Calculated properties

C49 ZrSi2(021)/monoclinic Ba2Bi2O5(10-1) interface | r²SCAN+rVV10 with HSE06 band edges (remark: this method failed a lab check: a barrier's change between two metals on one substrate) | electron barrier 0.750 eV | hole barrier 1.98 eV